DFT results

a Fd3̄m YNi₂(100)/Im3̄m tungsten(100) junction was studied in r²SCAN+rVV10, where its work of separation W_sep equals 4.59 J/m^2, its minimum distance across the interface d_min equals 2.35 Å and its contact potential difference equals -0.384 eV. a Fm3̄m aluminum(111)/P3̄m1 SrMg₂Sb₂(0001) junction, coincidence cell 2 was studied in r²SCAN+rVV10, where its minimum distance across the interface d_min equals 2.76 Å and its interface dipole potential step ΔV equals 0.607 eV. CoAl(110) on TiC(001) (rock salt structure) was studied in r²SCAN+rVV10, where its work of separation W_sep equals 2.79 J/m^2, its effective work of adhesion min(W_sep, 2γ_metal) equals 2.79 J/m^2, its Young's contact angle equals 87.4 deg and its interfacial spacing d equals 1.58 Å. Within r²SCAN+rVV10 with HSE06 band edges, P63/mmc PtSb(10-11) on Fm-3m PbTe(100) (remark: this method failed a lab check: a barrier's change between two metals on one substrate) is found to have a hole barrier height of 0.385 eV. P63/mmc CaIn2P2(10-10) on R-3m KErTe2(0001) was studied in r²SCAN+rVV10 with HSE06 band edges (remark: 4f levels left out), where its valence band discontinuity ΔEv (positive if higher in CaIn₂P₂) equals 1.03 eV and its conduction band discontinuity ΔEc (positive if higher in CaIn₂P₂) equals 0.523 eV. Within r²SCAN+rVV10 with HSE06 band edges, a Fm3̄m magnesium oxide (100)/Fd3̄m carbon(111) stack is found to have a valence band discontinuity ΔEv (positive if higher in MgO) of -2.13 eV and a conduction band discontinuity ΔEc (positive if higher in MgO) of -0.737 eV. Within r²SCAN+rVV10 with HSE06 band edges, a Fm3̄m potassium fluoride (100)/I4₁/a calcium molybdate (001) stack is found to have a valence band discontinuity ΔEv (positive if higher in KF) of -1.28 eV and a conduction band discontinuity ΔEc (positive if higher in KF) of 2.30 eV. a P6₃/mmc Ta₄AlC₃(0001)/F4̄3m gallium antimonide (110) junction was studied in r²SCAN+rVV10, where its minimum distance across the interface d_min equals 2.58 Å and its interface dipole potential step ΔV equals 0.688 eV.